DFT results

| Compound | Case | Method | Remark | E_vac at the face with positive polarisation charge referenced to E_vac at the face with negative polarisation charge [eV] |
|---|---|---|---|---|
| a free-standing (101) film of 6 cation layers cut from polar orthorhombic (Pca21) ZrO2 | polar axis c, with 3 H2O taken up on each face and 1 × (H⁺ taken off on the positive face and H⁺ added on the negative face) per 37 Å² cell | PBEsol on r²SCAN+rVV10 geometries | not checked against measurements; sensitive to the arrangement of H | -0.34 |